Calculated properties

[DFT-r2SCAN] cubic Laves phase LaRh2 (remark: without LO-TO splitting): top zone-centre optical mode = 233 cm-1